{"formula": "Nb4W2Si3Ge", "sg": "Amm2", "xc": "hybrid DFT (HSE06)", "N(E) within ~0.4 eV of E_F [states/eV per atom]": 0.460}
{"formula": "Rb2TlTb3S6", "sg": "C2/m", "case": "at 0.5 GPa", "xc": "hybrid DFT (HSE06)", "magnetization M [μB per atom]": 1.50}
{"formula": "C8H4Cl2N2", "sg": "C2/c", "case": "at 8 GPa", "xc": "HSE06+D3(BJ)", "calculated energy band gap [eV]": 2.63}
{"formula": "Sr2ZnBN3", "sg": "No. 123", "xc": "MACE-MPA-0 (machine-learned potential)", "lowest optical-branch frequency at the BZ center (negative for an imaginary mode) [cm-1]": -295.2}